According to DFT-r2SCAN, a substitutional Pb impurity at the In site (PbIn) in cubic indium phosphide (F-43m, No. 216) (charge state +1) has a d(Pb–P) for the 4 closest P atoms of 2.62 Å and a longitudinal force constant Φ_L(Pb–P) for the 4 P atoms nearest to Pb of 5.3 eV/Å².